We ran revPBE on an atomically thin sheet of WSe2 (in the unit cell of WS2) and found that its electron affinity is 3.38 eV. We ran PBEsol on Ti2C (Fd-3m, no. 227) (ε_biax = +0.5% in the (001) plane) and found that its density of states within about 0.4 eV of the Fermi level is 0.528 states/eV per atom, its energy relative to the unstrained cell is 0.378 meV/atom and its mean in-plane stress, positive in tension is 1.012 GPa. We ran PBE+D3(BJ) on an atomically thin sheet of BiSbTe3 (both in-plane lattice constants changed by +1.5%) and found that its ionization energy is 5.16 eV. We ran Stillinger-Weber (force field) on Cd2Zn2SeSTe2 (P3m1) and found that its bulk modulus is 58 GPa.